Calculated properties

(100)-oriented LuNi2 Laves phase surface, nonmagnetic calculation
functional: r²SCAN
work function φ: 3.6 eV

Rb2NaIrO5 in Fmm2
functional: r²SCAN
ΔE_f: -1.3 eV/atom

thallium dichromate in I4_1/a
functional: r²SCAN+U
crystal density: 8.37 g cm⁻³
ΔE vs. competing phases: 78 meV per atom
total DOS at the Fermi energy: 0.03 per eV per atom
measured: Tl2Cr2O7 (P-1): density 5.5 g/cm³

BaSrZrO4 in C2/m
functional: r²SCAN
mean atomic volume: 16 Å^3/atom

Na2Ag3O4 in C2/m
functional: r²SCAN
ΔE_f: -0.6 eV/atom

inverse perovskite Sr3SbN
functional: r²SCAN
energy released on O2 uptake: 9.21 eV per molecule
gravimetric O2 uptake in the first step: 4.0 %

CsRbO in C2/m, gap: HSE06, wavelength: 589, thickness: 500
functional: r²SCAN with spin-orbit coupling, by independent particles and with the shift to HSE06's gap, at 589 nm
refractive index at 589 nm including spin-orbit coupling (for photon energies below the direct gap): 2.07
Δn at 589 nm (with SOC, for hν < direct E_g): 0.101

ScCd3 in P6_3/mmc
functional: r²SCAN
computed E_gap: 0.0 eV